Computed values

We ran rev-vdW-DF2 on an ordered monolayer of the carboxylic acid C11H5F17O2 (R-COOH → RCOO* + ½ H2, R = 1H,1H,2H,2H-perfluorodecyl) on bare Co(0001) (3.81 molecules per nm², 2 per cell) (remark: this kind of calculation missed its lab check) and found that its monolayer height, measured from the uncoated surface's highest atom to the molecules' highest atom with H omitted is 15.5 Å.
When HfO2 (polar orthorhombic Pca2₁) doped with Sc on 12.5% of the cation sublattice and charge-balanced by vacancies on 3.12% of O sites (ε_xx = ε_yy = -2% referred to the polar phase's (111) plane, this phase's own lowest-energy orientation, one SQS realization, Hf28Sc4O62) is calculated with r2SCAN+rVV10 (remark: not checked against measurements), the ΔE relative to the polar Pca2_1 film is -1.1 meV per formula unit.
When TS3 of the aqueous Si(NH2)3-NH2 + H2F3⁻ reaction (Si–N cleavage, cluster model of SiN_x) (3 further explicit waters, etchant at 1 mol/L, associative path; at this point: Si-N breaks) is calculated with ωB97M-V/SMD//B3LYP-D4, the Wiberg index of the scissile Si–N bond to the leaving group is 0.04, the net atomic charge of the silicon centre from intrinsic atomic orbitals is 1.89 e and the IAO atomic charge on the departing N atom is -0.88 e.
When the H2O2-induced oxidation in water of the In–Sb linkage in an InCl2(H2O)–SbH2 cluster representing InSb (3 additional explicit water molecules, 1 M etchant, stepwise oxidation) is calculated with LC-ωPBE-D3(BJ)/SMD//B3LYP-D4 (remark: this method missed its lab check; the metal has fewer neighbors than in many solids, so may react far more easily than its film; the metal may hold too few waters; ωB97M-V's barriers on metals are below measured ones), the log10 of the Eyring rate constant per bond (s⁻¹) at 25 °C and 1 M etchant is -11.9.
When Fe on C's site in Ti3SiC2 [P63/mmc] is calculated with r2SCAN meta-GGA (remark: not checked against measurements), the Fe impurity formation energy, referenced to bulk Fe and diamond is 5.47 eV.
When aqueous scission of the Si-Si bond in Si(OH)F-Si by F⁻ together with NH4⁺ on the edge of a 10-atom silicon cage terminated with H, a cluster model of Si (100) (3 additional explicit water molecules, 1 M preassociated etchant, associative pathway) is calculated with PBE0-D3(BJ)/SMD//B3LYP-D4 (remark: this method missed its lab check), the activation free energy at 25 °C (largest rise from the reactants or any earlier minimum) is 32.5 kJ/mol and the log10(k_Eyring/s⁻¹) per bond at 25 °C with 1 mol/L pre-associated etchant is 7.1.
When a Co atom occupying an In lattice site in cubic indium sesquioxide (charge -1, spin 3/2, on the In site with 6 O at a mean 2.19 Å, about C2 symmetry, nucleus: Co with 6 O at 2.09 to 2.24 Å, part of the defect and with the most spin) is calculated with DD-PBE0 on HSE06 geometries (remark: transition-metal guests' couplings missed their lab check; the orbital term is left out, and may be large), the isotropic hyperfine coupling constant of ⁵⁹Co is -163 MHz and the ⁵⁹Co anisotropic HFCC T (A_∥ = a_iso + 2T) is -8.75 MHz.
When an ordered monolayer of the phosphonic acid C11H25O3P (R-PO(OH)2 → RPO3H* + ½ H2, R = undecyl) on bare Al(111) (4.15 molecules per nm², 2 per cell) is calculated with optB88-vdW on rev-vdW-DF2 geometries (remark: this kind of calculation missed its lab check; such changes were mostly too negative; noisy by about 0.05 eV; a thicker slab binds a little more weakly), the coating-induced work function change is -1.70 eV.
We ran RPBE on a pair made of a C atom occupying a B lattice site and a C atom occupying a N lattice site in hexagonal boron nitride (at the measured lattice, charge -1, C2v symmetry, atom: one of the defect's two C, with 1 C and 2 N as neighbours) and found that its largest wavenumber from the one-atom partial Hessian (rest of the lattice frozen) is 1194 cm^-1.
When a pair made of a Sc atom occupying a Si lattice site and interstitial C in 4H-carborundum (4H polytype, charge state 0, point group Cs) is calculated with PBEsol at r2SCAN's lattice, the length of the defect's C-C bond is 1.312 Å.
When an Ir atom occupying an Al lattice site in alpha-aluminium oxide (charge +3, spin 3/2, about C3 symmetry, nucleus: O with 4 Al at 1.78 to 1.99 Å, 3.79 Å from the atom with the most spin, mean of 3 alike) is calculated with DD-PBE0 on HSE06 geometries, the isotropic ¹⁷O hyperfine constant A_iso is -0.91 MHz, the ¹⁷O dipolar hyperfine coupling T (A∥ = a_iso + 2T) is -0.59 MHz, the electric quadrupole interaction constant eQV_zz/h of O-17 is 2.24 MHz and the integrated spin magnetization in the atom's Voronoi volume is 0.007 electrons.
When an N atom (bonded to H, C and Si, and to Zr of the surface; donating an H bond to O) of intact adsorbed SiH2(NHtBu)2 on bare (-111) surface of monoclinic ZrO2 (0.75 nm⁻² coverage) is calculated with HSE06 ΔSCF on r2SCAN+rVV10 geometries (remark: its lab check passed, but had no case like this), the N 1s binding energy (referenced to the vacuum level of the adsorbate-free surface, calibrated to one measured line) is 403.22 eV.
We ran r2SCAN with a full core hole on an O atom (neighbours Ga at 1.79 Å (which has 4 O), Zn at 1.96 Å (4 O), Zn at 1.99 Å (4 O), Zn at 2.38 Å (5 O)) in amorphous Ga-Zn oxide (Ga:Zn = 5:1) (defect-free, quenched sample 6, 1 eV broadening, energy scale calibrated to ZnO's measured peak) (remark: not checked against measurements; a learned potential made the glass) and found that its peak photoabsorption cross section in the single-peaked O K-edge spectrum is 1.12 Mb.
We ran r2SCAN meta-GGA on an O atom (bonded to 3 In and 1 Zn; 3.61 Å from the defect) at interstitial H (charge -1; as a hydroxyl; nearest metals In at 2.6 Å, In at 2.6 Å, In at 2.8 Å, In at 2.9 Å and Zn at 2.9 Å) in amorphous In-Ga-Zn oxide (In:Ga:Zn = 10:1:1) (remark: such values missed their lab check; a learned potential made the glass; metals trap two of the electrons, and in HSE06 such forms are almost never as stable as charge +1; includes a lasting rearrangement of the glass; the sign means little, as η is near 1) and found that its ¹⁷O quadrupolar coupling constant C_Q is 1.66 MHz and its quadrupolar asymmetry parameter η_Q is 0.91.
We ran PBE0-D3(BJ) on r2SCAN+rVV10 geometries on the reaction B-O + HBr → B-Br + H-O of one molecule with one B-O bond in borophosphosilicate glass with three B and two P to 14 Si (modelled as Si28B6P4O75) (at one 1.36 Å bond picked as typical, with the attacked B bonded to 3 O, and the leaving O to 1 B and 1 Si at an angle of 137° to the bond) (remark: the same calculation in r2SCAN+rVV10 missed its lab check on reaction energies; the glass is a bond-switching model; the attacked bond doesn't fully break) and found that its product-state energy with the free molecule plus empty glass as the zero of energy (negative = more stable) is 0.43 eV.
We ran r2SCAN+rVV10 on Hf0.5Zr0.5O2:(Sc,H) in the polar Pca2₁ phase, 6.25% cation-site Sc and 3.12% anion-site H (zero pressure, one Hf15Zr15Sc2O62H2 SQS) (remark: not checked against measurements) and found that its a-axis lattice parameter is 5.240 Å, its lattice parameter b is 5.035 Å and its unit-cell edge c is 5.066 Å.
When a lone Re atom on a free-standing graphene sheet with a 555777-type double vacancy is calculated with RPBE on r2SCAN+rVV10 geometries (remark: the same calculation in r2SCAN+rVV10 missed its lab check), the binding energy at the most stable site, relative to the free atom (positive = bound) is 1.19 eV, the saddle-point energy for passing through, measured from the free-atom limit is 0.75 eV, the energy at the most stable site relative to an adatom on the pristine sheet is -1.74 eV and the energy relative to an adatom on the pristine sheet at the transition state for passing through is 0.20 eV.
When a Ge atom occupying a Cd lattice site in zinc-blende cadmium(II) telluride (global-minimum configuration found for each charge state) is calculated with HSE06 hybrid DFT (remark: not checked against measurements), the triply degenerate eigenvalue of the elastic dipole tensor (q = +2, E_F = E_v, > 0 for dilatation of the crystal) is 1.3 eV.
When a Ga atom (bonded to 4 O at 1.83 to 1.85 Å) in a-Ga-Zn-O (cation ratio Ga:Zn = 2:1) (quenched structure 8, no defects) is calculated with LAK on r2SCAN geometries (remark: such values missed their lab check; a learned potential made the glass), the C_Q(⁷¹Ga) is 10.4 MHz.
When a pair made of a Li atom occupying an Al lattice site and a N vacancy defect in wurtzite aluminium nitride [P63mc, no. 186] (charge -2, spin 1/2, about Cs symmetry, nucleus: N with 4 Al at 1.88 to 1.92 Å, 1.92 Å from the atom with the most spin, mean of 2 alike) is calculated with HSE06 hybrid DFT, the ¹⁴N A-tensor eigenvalue of smallest magnitude is 14.8 MHz, the ¹⁴N A-tensor eigenvalue of intermediate magnitude is 15.0 MHz, the A(¹⁴N) principal value (largest in magnitude) is 18.7 MHz and the core-polarization contribution to the ¹⁴N isotropic hyperfine coupling constant is -0.83 MHz.
We ran DD-PBE0 on interstitial O in non-crystalline Ga-Zn oxide of metal ratio Ga:Zn = 1:5 (at a site where it rests at charge 0 as a peroxide ion, with O bonded to Ga at 1.93 Å, Zn at 2.03 Å, Zn at 2.18 Å, and O bonded to Zn at 2.07 Å, Ga at 2.25 Å, Fermi level at the conduction band minimum, against ½O2) (remark: a learned potential made the glass; not checked against measurements, and a related check on crystals missed; one site in one model; includes a lasting rearrangement of the glass) and found that its formation energy at charge -2 is -2.39 eV.
When the rupture of the Si–N linkage of Si(OH)3–NHSiH3 (a molecular model of silicon nitride) on reaction with the F⁻ ion in water (explicit solvation by 2 further H2O, 1 mol dm⁻³ etchant, associative mechanism as an alternative to the lowest route found) is calculated with ωB97M-V/C-PCM//B3LYP-D4 (remark: this method missed its lab check; ωB97M-V's Si-N barriers are far below those from measured etch rates), the activation free energy at 25 °C (largest rise from the reactants or any earlier minimum) is 61.1 kJ/mol.
When an In atom (bonded to 6 O; to 5 O without the defect; 2.47 Å from the defect) at an O vacancy holding two H (charge +2; as one H on metal and a hydroxyl; the missing O was bonded to 1 In and 2 Ga; nearest metals Ga at 1.9 Å, In at 2.2 Å, Ga at 2.5 Å, Ga at 2.8 Å and Ga at 3.6 Å) in a-In-Ga-O (cation ratio In:Ga = 1:2) is calculated with HSE06 on r2SCAN geometries (remark: such values missed their lab check, which had only other elements; a learned potential made the glass), the ¹¹⁵In NQCC (C_Q) is -217 MHz.
When an N atom (in NH2; bonded to 2 H, and to 2 Ga of the surface) of the adsorbed product of the step NH3 → NH2* + H* (NH3 dissociates at a bond to H) on bare (010) β-Ga2O3 (0.73 nm⁻² coverage) is calculated with r2SCAN ΔSCF on r2SCAN+rVV10 geometries (remark: not checked against measurements; the surface is metastable, as it has a lower form; the product may have lower forms), the N 1s binding energy shift relative to N bonded to 3 H in gas-phase NH3 is -0.22 eV, the initial-state N 1s chemical shift referenced to N bonded to 3 H atoms in the free NH3 molecule is 2.53 eV and the N 1s core-level shift minus its initial-state part, relative to N bonded to 3 H in gas-phase NH3 is -2.75 eV.